Computed values

Compound & Symmetry & Functional & E$_{form}$ [eV/atom] \\
\hline
Co4Si3O12 & I-42d & r2SCAN & -2.0 \\
chalcopyrite-type CuN$_2$P & - & HSE06 & -0.3 \\